Within PET-OMat-S (machine-learned potential), ordered MgZr0.5Ti0.5S3 in #146 is found to have an average volume per atom of 20.4 Å³ per atom.